At the r2SCAN+rVV10 level, an isolated Ru adatom on Au(111) under 3% biaxial tensile strain (remark: not checked against measurements; the adatom is metastable, as it's lower once it enters or rearranges the surface) shows a hopping diffusion barrier in the easiest direction of 0.114 eV.